Crystal & Space group & Case & Functional & Remark & Result \\
\hline
monoclinic HfO2 & P21/c & In on Hf's site next to La on Hf's site & DFT-HSE06 & - & metastable (-/2-) double acceptor level above the valence band 1.29 eV; metastable (-/2-) double acceptor level below the conduction band 4.39 eV \\
fluorite calcium difluoride & - & interstitial H & PBE0 & - & metastable (+/0) donor level above the valence band 6.77 eV; metastable (0/-) acceptor level above the valence band 6.09 eV \\
wurtzite gallium mononitride & - & As substituting for N paired with B substituting for Ga & DFT-r2SCAN & As_N–B_Ga(+4) may not be converged & metastable (4+/3+) transition level above the valence band -0.14 eV \\
C & Fd-3m & Mg on C's site next to interstitial C & DFT-r2SCAN & Mg_C–C_i(0) has rearranged away from the named sites & metastable (0/-) acceptor level above the valence band 2.46 eV \\